Calculations on Fr2Li3IBr4 (Cm) with SOGGA yield an E_mix (ref. Fr2Li3I5 and Fr2Li3Br5, both C2/m) of 1.699 meV/atom.
Calculations on MgSc2In (Pmmm) with r²SCAN yield a lattice parameter a of 3.276 Å, a b lattice parameter of 4.276 Å, a c lattice constant of 6.465 Å, a mass density of 4.199 g/cm³ and an avg. NN distance r_NN of 3.134 Å.
Calculations on cubic BAs (F-43m) (+1.5% uniaxial strain along [001]) with GGA-PBEsol yield a ΔE vs. the undeformed cell of 2.329 meV/atom and a uniaxial stress σ (positive in tension) of 3.711 GPa.
Calculations on Sr2NiCuP2 (P-6m2) with AM05 yield a cell volume per atom of 19.8 Å3/atom.
Calculations on Na3LiSe2 (P-4m2) with GGA-PBEsol yield a Debye temperature derived from elastic moduli of 258.4 K.
With r²SCAN, we obtain for Al2AsSb (Pmn2_1) (under 1.5 GPa pressure) a lowest optical phonon frequency at Γ (imaginary shown as negative) of 49.04 cm-1, an isotropic average of the lattice thermal conductivity tensor at 300 K of 36.23 W m-1 K-1 and an isotropic average of the lattice thermal conductivity tensor at 300 K in the absence of isotopic disorder of 36.91 W m-1 K-1.
With HSE, we obtain for In2Ga2S5Se (C2) (uniaxial strain ε = -1.5% along [100]) a maximum distance from In to its first-shell neighbors of 2.795 Å and an avg. transverse strain ε_T of 0.547 %.
Calculations on Li2CdSnS4 (I-42m) with PBEsol+D3(BJ) yield a lowest optical phonon frequency at Γ (imaginary shown as negative) of 68.98 cm-1.
With BLYP, we obtain for MgIn2Te4 (P-42m) (remark: doubtful) a static dielectric constant of 12.6.
With PET-OMAD-S (machine-learned potential), we obtain for In3PAsSb (C222_1) a Debye temperature derived from elastic moduli of 227.3 K.
Calculations on Ni3B (R-3c) (constrained to the Ni3C lattice) with GGA-PBEsol yield a DOS near E_F (about ±0.2 eV) of 0.452 states/eV per atom.
With optPBE-vdW, we obtain for Ag2AuIn (P4/mmm) a cell volume per atom of 19.3 Å3/atom.